DFT results

| Formula | Case | Functional | Remark | Free-surface segregation energy from an interstitial site in bulk NiSi (negative if bound), solute on the NiSi fracture surface [eV] |
|---|---|---|---|---|
| interstitial C at the coincidence interface of Pnma NiSi(010) with Ta-terminated WC-type TaN(0001) | one impurity atom per 1.42 nm², near-coincidence match of 5:19 surface cells, in-plane rotation 7.4°, misfit accommodated by straining TaN 3.5% and -3% | DFT-r2SCAN | not checked against measurements; an idealized interface, with no sites tried inside the TaN; the host has moments that may be an artifact; the conductor would break within itself first | -2.36 |